Within HSE06-D3//r²SCAN+rVV10, benzene adsorbed on Si(111), with one H on each top Si atom (coverage 0.87 per nm², intact) (remark: not checked against measurements) is found to have an E_slab+ads − E_slab − E_ads,free of -0.43 eV.

Within RPBE//rev-vdW-DF2, HCHO adsorbed on the Mo(110) surface precovered with 1.8 × 10^14 CH₂CHCHCH₂/cm² (surface cell area 1.12 nm²) (remark: the same calculation in rev-vdW-DF2 missed its lab check on clean surfaces; the layer has a lower arrangement that the search missed) is found to have a chemisorption or physisorption energy (negative if bound) of -1.59 eV and a shift in adsorption energy vs. the clean surface (positive if weaker) of -0.02 eV.

Within rev-vdW-DF2, SiCl₄ on Si-terminated NiSi₂(111) with 3.5 preadsorbed CH₃ per nm² (surface cell area 1.15 nm²) (remark: this method missed its lab check on clean surfaces) is found to have a chemisorption or physisorption energy (negative if bound) of -0.44 eV and a shift in adsorption energy vs. the clean surface (positive if weaker) of -0.03 eV.

Within optB88-vdW//rev-vdW-DF2, AlH3(N(CH3)3) adsorbed on Al-terminated Al3Ta(110) precovered with 5.7 I per nm² (surface cell area 1.4 nm²) (remark: the same calculation in rev-vdW-DF2 missed its lab check on clean surfaces; the layer rearranges into a higher form than its reference, and a lower one may exist; an adsorbed state may be short-lived) is found to have a chemisorption or physisorption energy (negative if bound) of -1.70 eV.